r²SCAN run on monoclinic Hf2TiNi2Pd2As4 (Pm, No. 6) finished: nearest-neighbour Ni–As distance = 2.34 Å, nearest-neighbour Pd–As distance = 2.49 Å, nearest-neighbour Ti–As distance = 2.54 Å, nearest-neighbour Hf–As distance = 2.71 Å